1. Nb3Pd2 in I4/mmm, (101) surface, 8.3 Å film: r2SCAN workfunction 4.2 eV